r2SCAN+rVV10 run on cobalt cluster containing 2 atoms, supported on iridium(111), lowest flat-lying form finished: smallest Co-Co separation within the cluster = 2.53 Å, shortest adsorbate–Ir(surface) distance = 2.39 Å, total Bader charge of the cluster = 0.79 e, sum of the Hirshfeld spin moments of the cluster atoms = 4.5 μB, cluster–substrate binding energy excluding the relaxation of the detached cluster (positive = bound) = 6.52 eV
r2SCAN+rVV10 run on supported Co_3 cluster on 1L PtSe2 (1T polytype), lowest heaped or upright form finished: smallest Co-Co separation within the cluster = 2.28 Å, shortest adsorbate–Se(surface) distance = 2.36 Å, total Bader charge of the cluster = 0.80 e, sum of the Hirshfeld spin moments of the cluster atoms = 5.9 μB, cluster–substrate binding energy excluding the relaxation of the detached cluster (positive = bound) = 3.42 eV
r2SCAN+rVV10 run on cobalt cluster containing 3 atoms, supported on ruthenium(0001), lowest flat-lying form finished: smallest Co-Co separation within the cluster = 2.47 Å, shortest adsorbate–Ru(surface) distance = 2.44 Å, total Bader charge of the cluster = 0.48 e, sum of the Hirshfeld spin moments of the cluster atoms = 6.5 μB, cluster–substrate binding energy excluding the relaxation of the detached cluster (positive = bound) = 8.72 eV
r2SCAN+rVV10 run on Co_5 on clean MgO(100), lowest flat-lying form (remark: the flat form isn't level) finished: smallest Co-Co separation within the cluster = 2.20 Å, shortest adsorbate–O(surface) distance = 1.96 Å, total Bader charge of the cluster = -0.31 e, sum of the Hirshfeld spin moments of the cluster atoms = 10.9 μB, cluster–substrate binding energy excluding the relaxation of the detached cluster (positive = bound) = 3.82 eV
PBEsol run on cobalt cluster containing 6 atoms, supported on titanium(0001), lowest flat-lying form (remark: the program warned about an electronic state; the slab's magnetism may be an artefact; its magnetic state differs between methods) finished: smallest Co-Co separation within the cluster = 2.49 Å, shortest adsorbate–Ti(surface) distance = 2.21 Å, sum of the Hirshfeld spin moments of the cluster atoms = 0.0 μB, cluster–substrate binding energy excluding the relaxation of the detached cluster (positive = bound) = 23.90 eV
r2SCAN+rVV10 run on Co_4 on clean TiN(100), lowest heaped or upright form finished: smallest Co-Co separation within the cluster = 2.22 Å, shortest adsorbate–N(surface) distance = 1.82 Å, total Bader charge of the cluster = -0.22 e, sum of the Hirshfeld spin moments of the cluster atoms = 7.1 μB, cluster–substrate binding energy excluding the relaxation of the detached cluster (positive = bound) = 6.11 eV
r2SCAN+rVV10 run on Co_3 adsorbed on Si0.5Ge0.5(100)-(2×1) with two H atoms per surface dimer, one at each end, lowest form found, including any reaction with the surface (remark: an atom lies within the surface; it reacts with the surface, and a lower structure may well be missing; its magnetic state differs between methods) finished: smallest Co-Co separation within the cluster = 2.34 Å, shortest adsorbate–H(surface) distance = 1.64 Å, total Bader charge of the cluster = 0.18 e, sum of the Hirshfeld spin moments of the cluster atoms = 4.5 μB, cluster–substrate binding energy excluding the relaxation of the detached cluster (positive = bound) = 7.36 eV
r2SCAN+rVV10 run on a 5-atom Co cluster on α-cristobalite SiO2(101) with 4.9 F per nm², lowest flat-lying form (remark: the flat form isn't level) finished: smallest Co-Co separation within the cluster = 2.22 Å, shortest adsorbate–F(surface) distance = 2.33 Å, total Bader charge of the cluster = 0.15 e, sum of the Hirshfeld spin moments of the cluster atoms = 10.9 μB, cluster–substrate binding energy excluding the relaxation of the detached cluster (positive = bound) = 0.73 eV